{"formula": "PdNiGe4", "sg": "R-3m, rhombohedral", "xc": "r²SCAN", "mean density of states in a window of roughly ±0.2 eV centred on EF [states/eV per atom]": 0.361}
{"formula": "BC2O", "sg": "Pmm2, orthorhombic", "case": "cell parameters taken from BC2N", "xc": "PBEsol", "mean density of states in a window of roughly ±0.2 eV centred on EF [states/eV per atom]": 0.198, "mean Fermi velocity ⟨vF⟩ [10⁵ m/s]": 6.032}
{"formula": "AgSiF6", "sg": "P-1, triclinic", "xc": "PBE", "mean density of states in a window of roughly ±0.2 eV centred on EF [states/eV per atom]": 0.667}
{"formula": "NiAs-type PtPb", "xc": "r²SCAN", "mean density of states in a window of roughly ±0.2 eV centred on EF [states/eV per atom]": 0.458, "mean Fermi velocity ⟨vF⟩ [10⁵ m/s]": 8.728}
{"formula": "IrPd3Si4", "sg": "Pm, monoclinic", "xc": "r²SCAN", "mean density of states in a window of roughly ±0.2 eV centred on EF [states/eV per atom]": 0.216}
{"formula": "B2 W0.5Mo0.5", "xc": "PBEsol", "mean density of states in a window of roughly ±0.2 eV centred on EF [states/eV per atom]": 0.518, "mean Fermi velocity ⟨vF⟩ [10⁵ m/s]": 6.440, "direction-averaged ωp [eV]": 7.436, "ρ0λ averaged over transport directions [10⁻¹⁶ Ω m²]": 7.296}
{"formula": "ScTaGeO", "sg": "P-6m2", "xc": "PBEsol", "mean density of states in a window of roughly ±0.2 eV centred on EF [states/eV per atom]": 0.754}
{"formula": "hcp Hf", "sg": "P6_3/mmc, hexagonal", "case": "(10-10) biaxial strain, ε = -1.5%", "xc": "PBEsol", "mean density of states in a window of roughly ±0.2 eV centred on EF [states/eV per atom]": 0.791, "mean Fermi velocity ⟨vF⟩ [10⁵ m/s]": 3.949, "strain energy [meV per atom]": 7.479, "direction-averaged in-plane stress σip (positive for tension) [GPa]": -3.472}
{"formula": "HgZnGaP2", "sg": "P2/m, monoclinic", "xc": "PBE", "mean density of states in a window of roughly ±0.2 eV centred on EF [states/eV per atom]": 0.351}
{"formula": "LuAuSn", "sg": "F-43m, cubic", "case": "-1.6% axial strain in the [001] direction", "xc": "PBE+D3(BJ)", "mean density of states in a window of roughly ±0.2 eV centred on EF [states/eV per atom]": 0.077}
{"formula": "LaMnGa2", "sg": "P4/mmm, tetragonal", "xc": "LAK", "mean density of states in a window of roughly ±0.2 eV centred on EF [states/eV per atom]": 0.421, "mean Fermi velocity ⟨vF⟩ [10⁵ m/s]": 4.918, "electron spin polarization in an energy window around EF [%]": -16.90, "largest on-site spin moment [Bohr magnetons]": 3.796}
{"formula": "Mo", "sg": "Fm-3m", "xc": "MS2", "mean density of states in a window of roughly ±0.2 eV centred on EF [states/eV per atom]": 1.196, "mean Fermi velocity ⟨vF⟩ [10⁵ m/s]": 5.437}
{"formula": "TiMoN2", "sg": "P-6m2, hexagonal", "xc": "RPBE", "mean density of states in a window of roughly ±0.2 eV centred on EF [states/eV per atom]": 0.610, "mean Fermi velocity ⟨vF⟩ [10⁵ m/s]": 2.427}
{"formula": "HfZrNbN3", "sg": "I4mm", "case": "+3% biaxial strain in the (001) plane, other dimensions held", "xc": "r²SCAN", "mean density of states in a window of roughly ±0.2 eV centred on EF [states/eV per atom]": 0.376, "strain energy [meV per atom]": 43.21, "direction-averaged in-plane stress σip (positive for tension) [GPa]": 18.72}
{"formula": "LaAlSi", "sg": "I4_1md, tetragonal", "case": "cell parameters taken from LaAlGe", "xc": "revTPSS", "remark": "doubtful", "mean density of states in a window of roughly ±0.2 eV centred on EF [states/eV per atom]": 0.175}
{"formula": "RuSi2", "sg": "Fm-3m, cubic", "xc": "PBE", "mean density of states in a window of roughly ±0.2 eV centred on EF [states/eV per atom]": 0.758, "mean Fermi velocity ⟨vF⟩ [10⁵ m/s]": 5.621}
{"formula": "TiCoNiSi6", "sg": "P3m1", "case": "+4.5% shear strain between [0001] and [11-20]", "xc": "PBE", "mean density of states in a window of roughly ±0.2 eV centred on EF [states/eV per atom]": 0.262, "strain energy [meV per atom]": 8.739, "σ_shear [GPa]": 4.371}
{"formula": "ZrZn", "sg": "Pm-3m, cubic", "xc": "optB88-vdW", "mean density of states in a window of roughly ±0.2 eV centred on EF [states/eV per atom]": 0.330, "mean Fermi velocity ⟨vF⟩ [10⁵ m/s]": 3.176, "shear modulus (VRH average) [GPa]": 39.04, "isotropic Young's modulus in the Voigt–Reuss–Hill (VRH) scheme [GPa]": 104.4, "elastic stiffness constant C11 [GPa]": 131.9, "elastic stiffness constant C12 [GPa]": 93.73}
{"formula": "ZnGe2SiO5", "sg": "P3m1, trigonal", "xc": "LDA", "mean density of states in a window of roughly ±0.2 eV centred on EF [states/eV per atom]": 0.103}
{"formula": "ordered Ta0.2Nb0.8N", "sg": "Amm2, orthorhombic", "xc": "WC", "mean density of states in a window of roughly ±0.2 eV centred on EF [states/eV per atom]": 0.103}
{"formula": "ordered Sn0.25Ge0.75", "sg": "P3m1, trigonal", "xc": "PBEsol+SOC", "mean density of states in a window of roughly ±0.2 eV centred on EF [states/eV per atom]": 0.097}
{"formula": "delta-AuSn", "sg": "P63/mmc", "xc": "PBE", "mean density of states in a window of roughly ±0.2 eV centred on EF [states/eV per atom]": 0.336, "mean Fermi velocity ⟨vF⟩ [10⁵ m/s]": 11.32}
{"formula": "LiPdGa2", "sg": "Fm-3m", "xc": "PBE", "mean density of states in a window of roughly ±0.2 eV centred on EF [states/eV per atom]": 0.257, "mean Fermi velocity ⟨vF⟩ [10⁵ m/s]": 10.12}
{"formula": "InAl2", "sg": "P-3m1, trigonal", "xc": "SCAN", "mean density of states in a window of roughly ±0.2 eV centred on EF [states/eV per atom]": 0.418, "mean Fermi velocity ⟨vF⟩ [10⁵ m/s]": 14.21}
{"formula": "HfTiC2", "sg": "P4/mmm", "xc": "r²SCAN", "mean density of states in a window of roughly ±0.2 eV centred on EF [states/eV per atom]": 0.126}
{"formula": "WAl3", "sg": "I4/mmm", "xc": "r²SCAN", "mean density of states in a window of roughly ±0.2 eV centred on EF [states/eV per atom]": 0.596, "mean Fermi velocity ⟨vF⟩ [10⁵ m/s]": 4.340}
{"formula": "In", "sg": "I4/mmm", "xc": "PBE", "mean density of states in a window of roughly ±0.2 eV centred on EF [states/eV per atom]": 0.470, "mean Fermi velocity ⟨vF⟩ [10⁵ m/s]": 14.32, "energy difference ΔE with respect to the I-43m phase [meV per atom]": -9.16}
{"formula": "MgY4ScFe2", "sg": "R-3m", "xc": "LDA", "mean density of states in a window of roughly ±0.2 eV centred on EF [states/eV per atom]": 1.607, "electron spin polarization in an energy window around EF [%]": -42.37, "largest on-site spin moment [Bohr magnetons]": 1.683}
{"formula": "WSiC2", "sg": "P3m1, trigonal", "case": "sheared by +4.5% between the [1-100] and [0001] axes", "xc": "LAK", "mean density of states in a window of roughly ±0.2 eV centred on EF [states/eV per atom]": 0.308}
{"formula": "Ni", "xc": "PBEsol", "mean density of states in a window of roughly ±0.2 eV centred on EF [states/eV per atom]": 1.628, "mean Fermi velocity ⟨vF⟩ [10⁵ m/s]": 2.899, "electron spin polarization in an energy window around EF [%]": -78.82, "largest on-site spin moment [Bohr magnetons]": 0.662, "measured": "ordered moment = 0.6 μB (fcc, for Ni, 0 K, neutron diffraction)"}
{"formula": "Ti2CN", "sg": "P4/mmm, tetragonal", "case": "pressure: 8 GPa", "xc": "LAK", "mean density of states in a window of roughly ±0.2 eV centred on EF [states/eV per atom]": 0.299, "mean Fermi velocity ⟨vF⟩ [10⁵ m/s]": 6.399}
{"formula": "kotulskite (PdTe)", "sg": "P63/mmc", "xc": "PBE", "mean density of states in a window of roughly ±0.2 eV centred on EF [states/eV per atom]": 0.488, "mean Fermi velocity ⟨vF⟩ [10⁵ m/s]": 6.021}